Computed values

At the r²SCAN level, Mg3Pt5B in P-62m, no. 189 shows an energy relative to the most stable decomposition products of 36 meV/atom and a total DOS at the Fermi energy of 0.25 per eV per atom. According to PBEsol, Y4Hf6Ga2N5 in C2/m has an energy relative to the most stable decomposition products of 30 meV/atom. According to r²SCAN, Sm12ScPd11AgSn11 in Amm2 has an energy relative to the most stable decomposition products of 28 meV/atom and a total DOS at the Fermi energy of 0.40 per eV per atom. At the r²SCAN level, AlIr2O6 in P42/mnm, no. 136 shows an energy relative to the most stable decomposition products of -9 meV/atom and a total DOS at the Fermi energy of 0.35 per eV per atom. At the r²SCAN level, Zr3Ir3SiP2 in Pnma, no. 62 shows an energy relative to the most stable decomposition products of -9 meV/atom and a total DOS at the Fermi energy of 0.36 per eV per atom. At the r²SCAN+rVV10 level, B2TeF6 in P31 shows an energy relative to the most stable decomposition products of 28 meV/atom. According to r²SCAN+rVV10, TlBiSn6Te8 in Fm-3m, no. 225 has an energy relative to the most stable decomposition products of 9 meV/atom. According to r²SCAN, NaHf3Zr6Al6C12Bi2 in R-3m, no. 166 has an energy relative to the most stable decomposition products of 29 meV/atom. At the r²SCAN+rVV10 level, Li2Mg2Hg3Al2S9 in P1 shows an energy relative to the most stable decomposition products of 46 meV/atom. At the r²SCAN level, Ag20Bi3RuF32 in I-4, no. 82 (remark: with spin-orbit coupling) shows an energy relative to the most stable decomposition products of 31 meV/atom. According to r²SCAN+rVV10, ZnInGa2AsS4 in P1, no. 1 has an energy relative to the most stable decomposition products of 31 meV/atom. At the r²SCAN level, Hf2TiO6 in P21/c, no. 14 shows an energy relative to the most stable decomposition products of 34 meV/atom. At the r²SCAN+rVV10 level, Na3SbO in P21, no. 4 shows an energy relative to the most stable decomposition products of 37 meV/atom. At the r²SCAN level, CuAu6Al2 in P-62m, no. 189 shows an energy relative to the most stable decomposition products of 42 meV/atom and a total DOS at the Fermi energy of 0.19 per eV per atom. According to r²SCAN, La4AlN3 in P4/nmm, no. 129 has an energy relative to the most stable decomposition products of 28 meV/atom and a total DOS at the Fermi energy of 0.35 per eV per atom. According to r²SCAN, Si6O11S2 in C2 has an energy relative to the most stable decomposition products of 42 meV/atom. At the r²SCANh level, Cu23ZnAs7PoS32 in Cm (remark: with spin-orbit coupling) shows an energy relative to the most stable decomposition products of 28 meV/atom. At the r²SCAN level, CsPd14AgBS2 in P1, no. 1 shows an energy relative to the most stable decomposition products of 66 meV/atom, an atomization energy per atom of 4.08 eV/atom and a total DOS at the Fermi energy of 0.72 per eV per atom. According to r²SCAN+rVV10, Si20S39 in P1, no. 1 has an energy relative to the most stable decomposition products of 48 meV/atom. According to r²SCAN, CsRb3InHf2ZrSbO12 in P3m1, no. 156 has an energy relative to the most stable decomposition products of 47 meV/atom. At the r²SCAN level, beryllium silicon nitride in Pca21, no. 29 shows an energy relative to the most stable decomposition products of 40 meV/atom. According to r²SCAN+U, Mg3Co2Mn2O8 in C2/m has an energy relative to the most stable decomposition products of 33 meV/atom. At the r²SCAN+rVV10 level, CsTi12B6O6N6 in P-62m, no. 189 shows an energy relative to the most stable decomposition products of 36 meV/atom and a total DOS at the Fermi energy of 0.22 per eV per atom. According to r²SCAN, GeW2TeSe4 in P3, no. 143 (remark: with spin-orbit coupling) has an energy relative to the most stable decomposition products of 31 meV/atom.